Simulation summary

PBEsol gives Sr3PbO4 (space group Pm-3m) (remark: doubtful: the cell and its end members may not have kept one structure) a SrO–PbO mixing energy (Fm-3m endmembers as reference) of -36.58 meV/atom.